Computed values

SCAN0 predicts that Al1 Co1 Ir1 Ta1 (R3m) has a computed band gap of 1.93 eV.
HSE06 gives LiAg3TiSe4 (P-43m) a computed band gap of 2.19 eV.
HSE06 predicts that zinc-blende ZnS (F-43m) has a computed band gap of 3.39 eV. Experiment gives ZnS (F-43m) a band gap of 3.66 eV (zincblende, 300 K, direct).
HISS gives Cd3 S1 Te2 (Cm) a computed band gap of 1.33 eV.
PBEsol+DMFT predicts that ZnNbF6 (P312) (+0.8% biaxial strain in the (0001) plane) has a computed band gap of 1.07 eV.
HSE06+D3(BJ) predicts that Nb1 S2 Se2 Sn1 (P-3m1) (-2.4% (0001) biaxial strain) has a computed band gap of 0.00 eV.
LDA gives Cu1 Hf1 Ti1 (I4mm) a computed band gap of 0.00 eV.
PBEsol gives Ba2 F2 S1 (P-3m1) (in the Sr2SF2 lattice) a computed band gap of 3.28 eV.
LDA gives Ag1 Al1 S4 Sn1 (I-4) a computed band gap of 1.47 eV.
r²SCAN predicts that LaTe2 (lanthanum ditelluride) (C2/m) (+1.5% uniaxial strain parallel to [100]) has a computed band gap of 0.75 eV.
HSE06 predicts that Mg1 Se2 Te3 Zn4 (R3m) (+2% uniaxial strain parallel to [1-100]) has a computed band gap of 1.48 eV.
HSE06+D3(BJ) gives C6N4 (tetracyanoethylene) (P21/c) a computed band gap of 3.22 eV.
HSE06 predicts that Ba3SnO (Pm-3m) (on the lattice of Sr3SnO) has a computed band gap of 0.00 eV.
HSE06 predicts that KTaO3 (potassium tantalate) (R-3) has a computed band gap of 6.23 eV. In the lab, KTaO3 (Pm-3m) shows a band gap of 3.4 eV.
TASK gives GaAl4Sb5 (I-4m2) a computed band gap of 1.68 eV. In experiments on Al0.8Ga0.2Sb (alloy, F-43m), the band gap is 1.49 eV (300 K, cast ingot, p-type 8.6e17 to 2.8e18 cm-3, optical).
HSE06 gives Lu1 Nb2 O8 Y1 (C2) a computed band gap of 5.29 eV.
PBE0 predicts that InGaAl2N4 (R3m) (-1.2% biaxial strain in the (0001) plane) has a computed band gap of 2.85 eV.
vdW-DF predicts that rhombohedral potassium niobate has a computed band gap of 2.43 eV.
HSE06 gives Br5 Ca2 Cl1 Cs2 (Amm2) a computed band gap of 5.81 eV.
HSE06 gives Hf1 Pt4 Ta1 (Cmmm) a computed band gap of 0.00 eV.
mBEEF gives Al1 Cu3 (R-3m) a computed band gap of 0.00 eV.
HSE06 predicts that Bi2SO6 (C2/c) has a computed band gap of 4.03 eV.
LDA gives SnTe (Pnma) a computed band gap of 0.00 eV. In the lab, SnTe (Fm-3m) shows a band gap of 0.18 eV.
PBEsol gives Al1 S1 Se1 Sn1 (Ima2) a computed band gap of 0.00 eV.